Calculated properties

Within PET-OMat-S (machine-learned potential), Lu2S2Te (space group P-3m1) is found to have a minimum optical phonon frequency ω_min at the Γ point (imaginary modes negative) of 65.59 cm-1.
the Mn-V-Pt-Ni compound Mn2V3Pt2Ni3 (space group P4/mmm) was studied in PET-OMat-S (machine-learned potential), where its minimum optical phonon frequency ω_min at the Γ point (imaginary modes negative) equals 49.87 cm-1.
Within DFT-LDA, the U-Cr compound UCr2 (space group Imma) is found to have a minimum optical phonon frequency ω_min at the Γ point (imaginary modes negative) of 95.59 cm-1.
manganese titanium fluoride (MnTiF6) (space group Fm-3m) was studied in PET-OMat-S (machine-learned potential), where its minimum optical phonon frequency ω_min at the Γ point (imaginary modes negative) equals -113.3 cm-1.
Within PET-OMat-S (machine-learned potential), Ir3Ni2 (space group I4/mmm) is found to have a minimum optical phonon frequency ω_min at the Γ point (imaginary modes negative) of 79.41 cm-1.
Within PET-OMat-S (machine-learned potential), the Mg-Ni-Sn compound MgNi5Sn (space group P4/mmm) is found to have a minimum optical phonon frequency ω_min at the Γ point (imaginary modes negative) of 103.5 cm-1.
nickel tin phosphide (Ni5SnP) (space group P4/mmm) was studied in GGA-PBEsol, where its minimum optical phonon frequency ω_min at the Γ point (imaginary modes negative) equals 134.8 cm-1.
Within MACE-MPA-0 (machine-learned potential), yttrium titanium nitride (Y2TiN3) (space group Cmmm) is found to have a minimum optical phonon frequency ω_min at the Γ point (imaginary modes negative) of -236.1 cm-1.
COTe (space group R3m) (under uniaxial strain of +2% in the [11-20] direction) was studied in PET-OMat-S+D3(BJ) (machine-learned potential), where its minimum optical phonon frequency ω_min at the Γ point (imaginary modes negative) equals 86.34 cm-1.
Within SevenNet-l3i5 (machine-learned potential), the Hf-Ni-Au compound Hf4Ni3Au (space group Pm) is found to have a minimum optical phonon frequency ω_min at the Γ point (imaginary modes negative) of 52.18 cm-1.
the Mn-Co-Ni compound Mn4CoNi15 (space group P4/mmm) was studied in MACE-MPA-0 (machine-learned potential), where its minimum optical phonon frequency ω_min at the Γ point (imaginary modes negative) equals 68.04 cm-1.
Within MACE-MPA-0 (machine-learned potential), Sc5Ag4Cd (space group P4/mmm) is found to have a minimum optical phonon frequency ω_min at the Γ point (imaginary modes negative) of 48.79 cm-1.
Within GGA-PBEsol, calcium lanthanum iron silicide (CaLaFe4Si4) (space group P4/mmm) is found to have a minimum optical phonon frequency ω_min at the Γ point (imaginary modes negative) of 114.4 cm-1.
Within GGA-PBEsol, HfMnPd6 (space group P4/mmm) is found to have a minimum optical phonon frequency ω_min at the Γ point (imaginary modes negative) of 106.0 cm-1.
SrSi4O9 (space group P-6c2) was studied in SevenNet-l3i5 (machine-learned potential), where its minimum optical phonon frequency ω_min at the Γ point (imaginary modes negative) equals 71.78 cm-1.
Within PET-OMat-S (machine-learned potential), ScBN2 (space group P3m1) is found to have a minimum optical phonon frequency ω_min at the Γ point (imaginary modes negative) of -53.19 cm-1.
tantalum cobalt silicide (TaCoSi) (space group R-3m) was studied in SevenNet-l3i5 (machine-learned potential), where its minimum optical phonon frequency ω_min at the Γ point (imaginary modes negative) equals 122.1 cm-1.
the Nb-Au-Al compound Nb2AuAl (space group I4/mmm) was studied in GGA-PBEsol, where its minimum optical phonon frequency ω_min at the Γ point (imaginary modes negative) equals 117.8 cm-1.
Within GGA-PBEsol, zirconium niobium carbide (Zr5NbC5) (space group C2/m) is found to have a minimum optical phonon frequency ω_min at the Γ point (imaginary modes negative) of 167.3 cm-1.
Within PET-OMat-S (machine-learned potential), Ti2Ir2Co2CdGa (space group P-4m2) is found to have a minimum optical phonon frequency ω_min at the Γ point (imaginary modes negative) of 86.63 cm-1.
Within vdW-DF-C09, SiH8 (space group I-4m2) (pressure: 2 GPa) is found to have a minimum optical phonon frequency ω_min at the Γ point (imaginary modes negative) of -33.55 cm-1.
Within PET-OMat-S+D3(BJ) (machine-learned potential), sodium lanthanum bismuth chloride (Na2La2BiCl5) (space group I4/mmm) is found to have a minimum optical phonon frequency ω_min at the Γ point (imaginary modes negative) of -35.84 cm-1.
the Ti-Co compound Ti3Co4 (space group I4/mmm) was studied in PET-OMat-S (machine-learned potential), where its minimum optical phonon frequency ω_min at the Γ point (imaginary modes negative) equals 96.65 cm-1.
Within GGA-PBEsol, molybdenum ruthenium silicide (MoRu5Si4) (space group P4/mmm) is found to have a minimum optical phonon frequency ω_min at the Γ point (imaginary modes negative) of 55.68 cm-1.
Within GGA-PBEsol, the Fe-Mn compound Fe2Mn (space group P-3m1) is found to have a minimum optical phonon frequency ω_min at the Γ point (imaginary modes negative) of 203.3 cm-1.
LaNiO6I (space group P312) was studied in CHGNet 0.3.0 (machine-learned potential), where its minimum optical phonon frequency ω_min at the Γ point (imaginary modes negative) equals 85.00 cm-1.
Ga3Al2P4As (space group R3m) was studied in GFN1-xTB (tight binding), where its minimum optical phonon frequency ω_min at the Γ point (imaginary modes negative) equals 45.85 cm-1.
Within GGA-PBEsol, zincblende AlAs (space group F-43m) (biaxially strained by -3% in the (001) plane, cell otherwise fixed) is found to have a minimum optical phonon frequency ω_min at the Γ point (imaginary modes negative) of 376.9 cm-1, an average high-frequency dielectric constant of 9.268, an orientationally averaged refractive index in the long-wavelength limit of 3.044 and a refractive index difference ne − no of 0.029. In the lab, unstrained AlAs (F-43m) shows a refractive index of 3.2 (300 K). In the lab, unstrained AlAs (sphalerite, F-43m) shows an electronic permittivity of 8.16 (extrapolated to high frequency).
the Sr-Tl compound Sr3Tl (space group P4/mmm) was studied in GGA-PBEsol, where its minimum optical phonon frequency ω_min at the Γ point (imaginary modes negative) equals 50.91 cm-1.
Within PET-OMat-S (machine-learned potential), gold tin arsenide (AuSnAs) (space group C2) is found to have a minimum optical phonon frequency ω_min at the Γ point (imaginary modes negative) of 50.21 cm-1.
CoPtNi2Ag4 (space group I4mm) was studied in EAM (force field), where its minimum optical phonon frequency ω_min at the Γ point (imaginary modes negative) equals 91.48 cm-1.
rubidium silver copper hydride (RbAgCu2H4) (space group F-43m) was studied in PET-OMat-S (machine-learned potential), where its minimum optical phonon frequency ω_min at the Γ point (imaginary modes negative) equals -190.7 cm-1.